| Compound | Space group | System | Functional | Remark | Result |
|---|---|---|---|---|---|
| Hg2 S2 Se1 Zn1 | Cmc2₁, orthorhombic | - | r2SCAN | - | hole mass (harmonic mean over directions) 0.186 m_e |
| beta-cristobalite SiO2 | I-42d | +2.4% biaxial strain in the (100) plane | HSE06 | doubtful: two programs disagree under PBEsol | hole mass (harmonic mean over directions) 1.991 m_e |
| Ag1 Al2 Li1 O4 | P6̄m2, hexagonal | - | r2SCAN | doubtful | hole mass (harmonic mean over directions) 2.375 m_e |
| Cd1 Mg3 O7 Zn3 | R3m, rhombohedral | +1.2% equibiaxial strain in (0001) | r2SCAN | - | hole mass (harmonic mean over directions) 0.793 m_e; energy relative to the unstrained cell 2.497 meV/atom; mean in-plane stress, positive in tension 2.767 GPa |